DFT results

When HfSiO₄(101)/YF₃(010) is calculated with r2SCAN+rVV10, the work of separation is 1.06 J/m², the minimum distance across the interface d_min is 2.15 Å and the interface dipole potential is -0.18 eV.
We ran r2SCAN+rVV10 on P-4m2 Si3Ge(210) [diamond structure (310)] on Pnnm FeSe2(101) and found that its work of separation is 1.28 J/m², its minimum distance across the interface d_min is 2.29 Å and its interface dipole potential is 0.00 eV.
We ran r2SCAN+rVV10 on Mo₅Si₃(100)/Ti₅Si₄(001) and found that its work of separation is 4.69 J/m², its minimum distance across the interface d_min is 2.49 Å and its interfacial contact potential is 0.21 eV.
We ran r2SCAN+rVV10 on Nb(110)/BaAgP(112̄0) (remark: this method failed a lab check: work of separation) and found that its work of separation is 2.29 J/m².
When an Ag(001) coating on Ti-terminated Ti₃SiC₂(0001) (312 MAX type) is calculated with r2SCAN+rVV10, the work of separation is 3.05 J/m², the W_adh (upper limit 2 × metal surface energy) is 2.59 J/m², the equilibrium contact angle is 0 degrees and the interlayer distance at the interface is 2.31 Å.
When a Cd(0001) coating on TiB(210) (FeB type) is calculated with r2SCAN+rVV10, the work of separation is 2.03 J/m², the W_adh (upper limit 2 × metal surface energy) is 0.92 J/m², the equilibrium contact angle is 0 degrees and the interlayer distance at the interface is 2.11 Å.
We ran r2SCAN+rVV10 on a Cu(111) coating on CaO(110) (rock salt type) (remark: this method failed a lab check: a work of adhesion's change between two substrates) and found that its work of separation is 1.35 J/m², its W_adh (upper limit 2 × metal surface energy) is 1.35 J/m² and its equilibrium contact angle is 106 degrees.
When NaMgAs(001)/ScPdSb(110) is calculated with r2SCAN+rVV10, the work of separation is 0.72 J/m², the minimum distance across the interface d_min is 2.76 Å and the interface dipole potential is -1.98 eV.
We ran r2SCAN+rVV10 on a Pb(001) coating on B-terminated Mo₂B(001) (CuAl2 type) and found that its work of separation is 1.54 J/m², its equilibrium contact angle is 0 degrees and its interlayer distance at the interface is 1.87 Å.
When SrSnO₃(010)/CuCrO₂(11̄02) is calculated with r2SCAN+rVV10, the work of separation is 2.23 J/m², the minimum distance across the interface d_min is 1.97 Å and the interface dipole potential is -0.51 eV.
We ran r2SCAN+rVV10 on La₂Hf₂O₇(110)/ScPdSb(110) and found that its work of separation is 0.97 J/m², its minimum distance across the interface d_min is 1.89 Å and its interface dipole potential is -1.15 eV.
When Fm-3m ErSb(100) on P63mc BeO(10-10) is calculated with r2SCAN+rVV10 (remark: this method failed a lab check: work of separation), the work of separation is 1.27 J/m².
When PbTe(111)/PtS₂(0001) is calculated with r2SCAN+rVV10, the work of separation is 0.32 J/m², the minimum distance across the interface d_min is 3.07 Å and the interface dipole potential is -0.66 eV.
When LiI(110)/trigonal La₂O₃(0001) is calculated with r2SCAN+rVV10, the work of separation is 0.68 J/m², the minimum distance across the interface d_min is 1.82 Å and the interface dipole potential is 0.63 eV.
When InGaAs₂(112) [zincblende (110)]/InGaP₂(112) [zincblende (110)], lattice match 2 is calculated with r2SCAN+rVV10, the work of separation is 1.68 J/m², the closest atomic contact across the interface is 2.38 Å and the interface dipole energy is -0.10 eV.
We ran r2SCAN+rVV10 on CoAl₂O₄(110)/rhombohedral BaTiO₃(112̄0) and found that its work of separation is 2.85 J/m², its minimum distance across the interface d_min is 1.83 Å and its interface dipole potential is 1.35 eV.